DFT results

When N(CH3)4⁺-assisted Si–O cleavage by aqueous OH⁻ in the Si(OSiH3)F2-OSiH3 model of SiO2 (3 further explicit waters, etchant at 1 mol/L, its parts already together, associative path) is calculated with LC-ωPBE-D3(BJ)/SMD//B3LYP-D4 (remark: this method missed its lab check; the change with temperature is unreliable), the log10 of the pseudo-first-order Eyring rate constant per bond in s⁻¹ at 80 °C and 1 mol/L preassociated etchant is 2.8.